Simulation summary

crystal & symmetry & system & functional & remark & result \\
\hline
antipolar orthorhombic (Pbca) Hf$_{0.5}$Zr$_{0.5}$O$_2$ doped with 12.5 cat.% Ce & - & clamped to the polar phase's (001) plane at 0% biaxial strain, in its own lowest orientation, one quasi-random Hf14Zr14Ce4O64 cell & GGA-PBEsol & not checked against measurements & shortest lattice parameter of the pseudocubic cell 5.071 angstrom; intermediate pseudocubic lattice constant 5.087 angstrom; long-axis lattice parameter of the pseudocubic cell 5.277 angstrom \\
(10-10) surface of AlN with one OH bonded to each outermost aluminum atom and one H to each outermost nitrogen atom & - & etch step *Al + *NH2 + HF(g) → *Al-F + NH3(g) (HF turning NH2 into NH3; once the site has reacted with 1 HF), 0.93 nm² cell & r2SCAN+rVV10 & the surface is metastable, as it has a lower form & Al-F distance in the product between the atoms that were meant to bond 3.73 Å \\
AbC CbA-derived SnSSe/SnSe$_2$ bilayer with the upper SnSSe layer translated by 7/12 of the long diagonal, S-Sn-Se from the bottom & - & sites lettered from the bottom, anions in capitals, strained to a common lattice, AbC AcB is at 1/3 & r2SCAN+rVV10 & not checked against measurements & total energy relative to the AbC AcB stacking 9.59 meV per unit cell; interlayer gap Δz between the interfacial atomic planes 3.133 angstrom; electrostatic potential step Δφ across the slab (vacuum above minus below) 225.4 mV \\
the gas-phase abstraction Mo(PhMe)2 + H → Mo(cyclo[C(CH2)CHCHCHCHCH])(PhMe) + H2 & - & - & ωB97M-V//ωB97X-D3(BJ) & - & Eckart tunnelling factor κ at 100 °C for the highest TS 4.5; Eckart tunnelling factor κ at 200 °C for the highest TS 2.4; Eckart tunnelling factor κ at 300 °C for the highest TS 1.8; Eckart tunnelling factor κ at 400 °C for the highest TS 1.5 \\
non-crystalline In-Zn oxide of metal composition In:Zn = 1:3 & - & O atom (bonded to 2 In and 2 Zn; 2.10 Å from the defect) at an O vacancy holding two H (charge 0; as two H on metals; the missing O was bonded to 3 In and 1 Zn; nearest metals In at 1.7 Å, Zn at 2.3 Å, In at 2.4 Å, In at 2.7 Å and In at 3.6 Å) & r²SCAN & such values missed their lab check; a learned potential made the glass; the sign means little, as η is near 1 & NQCC C_Q for ¹⁷O -2.43 MHz; quadrupole asymmetry parameter η 0.93 \\
single Ir adatom on 1.5%-biaxially-tensile-strained graphene & - & - & r2SCAN+rVV10 & - & shortest distance to an C atom at the transition state of the lowest-barrier hop 2.02 angstrom; height above the topmost atom of the clean surface at the saddle point of the lowest-barrier hop 1.94 angstrom; QTAIM (Bader) charge at the saddle point of the lowest-barrier hop 0.15 e; absolute value of the Hirshfeld-projected spin moment on the adatom, easiest-hop TS 0.84 μB \\
non-crystalline In-Ga oxide of metal composition In:Ga = 2:1 & - & H atom (neighbours In at 1.81 Å (which has 4 O), In at 2.04 Å (5 O); nearest O at 2.36 and 2.86 Å; H at 2.17 Å) at an O vacancy holding two H (charge 0; as two H on metals; the missing O was bonded to 2 In and 2 Ga; nearest metals In at 1.9 Å, Ga at 2.1 Å, In at 2.1 Å, Ga at 2.9 Å and Ga at 3.4 Å) & LAK on r2SCAN geometries & such values missed their lab check, which had only other elements; a learned potential made the glass; includes a lasting rearrangement of the glass & ²H quadrupolar coupling constant (C_Q) 0.065 MHz; quadrupole asymmetry parameter η 0.12 \\
monoclinic HfO$_2$(-111) with hydroxyl coverages of 2.3 OH/nm² (terminal) and 2.3 OH/nm² (bridging) & - & reaction O-SiH2(NEt2)* + H2O → O-SiH2(OH)* + HNEt2 (co-reactant's ligand exchange; following O-H* + SiH2(NEt2)2 → O-SiH2(NEt2)* + HNEt2; the grafted Si is bonded to one O of the surface), 1.31 nm² cell & r2SCAN+rVV10 & - & length of the newly formed Si-O bond in the product 1.70 angstrom \\
Si & Fd-3m & Zn on Si's site at the 90° Shockley partial, Burgers vector 1/6⟨112⟩, line along ⟨110⟩, glide plane (111), core structure: glide set, with the double-period reconstruction, one defect per 15.4 Å of line & HSE06 on r2SCAN geometries & not checked against measurements & -1/-2 charge-state transition energy in the bulk crystal, away from the dislocation, referenced to the bulk valence band edge 0.65 eV \\
O vacancy with added H and OH near the interface of SiO2 on Si(001) (model 3) & - & 0.4 Å into the amorphous SiO2 from interface 1 & TASK & one site in one model; shallow levels aren't counted; a lower structure may be missing; its depth differs with its charge & charge state stable for all Fermi levels in the Si band gap 0.00 e \\
bilayer of SnSSe (S-Sn-Se from the bottom) on GaSe sliding from AbbA BaC to AbbA CbA stacking & - & sites lettered from the bottom, anions in capitals, strained to a common lattice & optB86b-vdW & not checked against measurements & lattice constant a 3.762 angstrom; change in electrostatic potential difference across the slab (vacuum above minus vacuum below) -19.2 mV; switchable P_2D (half the absolute change in vertical dipole per area) 0.085 pC/m \\
oxygen vacancy (V_O) close to the interface between amorphous ZrO$_2$ and amorphous Al$_2$O$_3$ & - & 0.1 Å into the amorphous Al2O3 from interface 1, at a site bonded to 2 Al + 1 Zr & HSE & one site in one model; a metastable level; this method missed its lab check; includes rebonding & vertical transition level relative to the a-ZrO$_2$ valence band maximum, q = +1 → 0 5.17 eV; energy gained by relaxing the defect in charge state 0 from the geometry of charge state +1 1.69 eV; vertical transition level relative to the a-ZrO$_2$ valence band maximum, q = 0 → +1 1.47 eV; energy gained by relaxing the defect in charge state +1 from the geometry of charge state 0 2.01 eV; ΔQ between the relaxed geometries of charge states +1 and 0 8.5 amu^½ Å \\
In_Al point defect close to the interface of amorphous Al$_2$O$_3$ on amorphous InGa$_3$Zn$_2$O$_8$ & - & 0.1 Å into the amorphous InGa3Zn2O8 from interface 1, at a site bonded to 5 O & HISS & one site in one model; shallow levels aren't counted & only stable charge state within the gap of amorphous InGa$_3$Zn$_2$O$_8$ 0.00 e \\
clean (100) surface of germanium with p(2×2) ordering of buckled dimers & - & Cl atom (in AlCl2; bonded to Al; one of 2 alike) of the adsorbed product of the step AlCl3 → AlCl2* + Cl*, coverage 0.78 per nm² & r2SCAN ΔSCF on r2SCAN+rVV10 geometries & its lab check passed, but had no case like this; the product may have lower forms & Cl 2p3/2 BE (vs. E$_{vac}$ of the adsorbate-free surface, one-point calibration to experiment) 203.17 eV \\
amorphous InGaZnO$_4$ bearing 6.9 OH groups per square nanometer & - & O atom (in C2H7GaNO; bonded to H and Ga; accepting an H bond from O) of the adsorbed product of the step O-Ga(NMe2)2* + H2O → O-Ga(NMe2)(OH)* + HNMe2 (earlier: Ga(NMe2)3 monomer binds at O-H and loses NMe2 as HNMe2), coverage 0.86 per nm² & HSE06 ΔSCF on r2SCAN+rVV10 geometries & not checked against measurements; one small patch, and a learned potential made the glass; the surface is metastable, as it has a lower form; the product may have lower forms & O 1s binding energy shift relative to O bonded to 2 H in gas-phase H$_2$O -3.05 eV \\
wurtzite AlN with Ga on 16.7% of the cation sites and Y on 16.7% of the cation sites & - & stress-free, one quasi-random Al32Ga8Y8N48 cell, uniform polarization reversal through the layered hexagonal structure & LDA & - & spontaneous polarization P$_s$ (half the switched charge along c) 121.6 μC/cm² \\